First-principles data

Task: estimate the HSE result for Pd3Au12In (space group P4/mmm).
Answer: density of states within about 0.4 eV of the Fermi energy 0.230 states/eV per atom

Task: estimate the HSE result for Mn incorporated on the Ti sublattice in Ti2NbSi2 (space group P4/mbm, no. 127) (on 1 of 12 sublattice sites).
Answer: density of states within about 0.4 eV of the Fermi energy 0.370 states/eV per atom, spin polarisation near the Fermi level 4.28 %, net magnetic moment of the simulation cell (spin only) 2.721 μB and largest single-site spin moment (m_max) 3.788 μB

Q: What does GGA-PBEsol give for a neutral Zn-on-Pt antisite defect (site 3 of 3) in Pt5PdZn2 (space group Pbam, no. 55) (32-site supercell)?
A: The density of states within about 0.4 eV of the Fermi energy is 0.747 states/eV per atom.

Task: estimate the r2SCAN+rVV10 result for a neutral vacant Mn site in Cr5MnSi2 (space group P-4m2, no. 115) (32-site supercell).
Answer: density of states within about 0.4 eV of the Fermi energy 0.717 states/eV per atom

Q: What does r²SCAN give for ZrRhGe (space group Pnma, no. 62)?
A: The density of states within about 0.4 eV of the Fermi energy is 0.605 states/eV per atom.

Task: estimate the optB88-vdW result for La2Ir3NiP4 (space group P-4m2, no. 115).
Answer: density of states within about 0.4 eV of the Fermi energy 0.565 states/eV per atom

Q: What does r2SCAN+SOC give for alpha-Pt2Si?
A: The density of states within about 0.4 eV of the Fermi energy is 0.280 states/eV per atom.

Task: estimate the GGA-PBEsol result for Sc incorporated on the Hf sublattice (site 2 of 2) in Hf2AsP (space group R3m, no. 160) (on 1 of 26 sublattice sites).
Answer: density of states within about 0.4 eV of the Fermi energy 0.213 states/eV per atom

Q: What does HSEsol give for a neutral Hf-on-Ti antisite defect in HfTiMo2N4 (space group C2/m, no. 12) (32-site supercell)?
A: The density of states within about 0.4 eV of the Fermi energy is 0.295 states/eV per atom.

Task: estimate the GGA-PBEsol result for HfTa2WC4 (space group P2/m, no. 10).
Answer: density of states within about 0.4 eV of the Fermi energy 0.315 states/eV per atom

Q: What does r2SCAN+SOC give for a neutral Ti-on-Mo antisite defect (4-fold site) in Ti5Mo5Ge3Si3 (space group Cm, no. 8) (32-site supercell)?
A: The density of states within about 0.4 eV of the Fermi energy is 0.477 states/eV per atom.

Task: estimate the r2SCAN+D3(BJ)-ATM result for AgBi2F8 (space group C2/m, no. 12) (remark: doubtful: the average over energy may be far from the value at the Fermi level itself, and can even change the other way).
Answer: density of states within about 0.4 eV of the Fermi energy 0.316 states/eV per atom

Q: What does rev-vdW-DF2 give for Ni5AsTeSe (space group Cmcm)?
A: The density of states within about 0.4 eV of the Fermi energy is 0.775 states/eV per atom and the excess enthalpy over a mechanical mixture of I4/mmm Ni5AsTe2 and I4/mmm Ni5AsSe2 is 0.803 meV atom⁻¹.

Q: What does HSE give for a neutral vacant As site (site 2 of 3) in La2RuPt3As4 (space group P-4m2, no. 115) (30-site supercell)?
A: The density of states within about 0.4 eV of the Fermi energy is 0.406 states/eV per atom.

Task: estimate the HSE result for TaWMo2Se8 (space group Cm, no. 8).
Answer: density of states within about 0.4 eV of the Fermi energy 0.232 states/eV per atom

Task: estimate the r²SCAN result for a neutral vacant Zn site (next to 2 Mo and 8 Zn) in Mo2Zn9Al3 (space group P-3m1, no. 164) (42-site supercell).
Answer: density of states within about 0.4 eV of the Fermi energy 0.211 states/eV per atom